Simulation summary

| Compound | Case | Theory | Remark | O 1s XPS binding energy shift vs. the mean over O atoms in the defect-free film [eV] |
|---|---|---|---|---|
| low-density amorphous InGaZnO$_4$ (5.24 g/cm³) | O atom (of a hydroxyl; neighbours In at 2.12 Å (which has 4 O), In at 2.41 Å (6 O), In at 2.58 Å (5 O); H at 1.006 Å; 1.01 Å from the defect) at an O vacancy holding two H (charge +2; as one H on metal and a hydroxyl; the missing O was bonded to 2 Ga and 1 Zn; nearest metals Ga at 1.9 Å, Ga at 1.9 Å, Zn at 2.6 Å, In at 3.6 Å and Ga at 3.8 Å) | r2SCAN ΔSCF | a learned potential made the glass; without the cell's charged background, about 0.2 eV higher per unit of positive charge | 0.97 |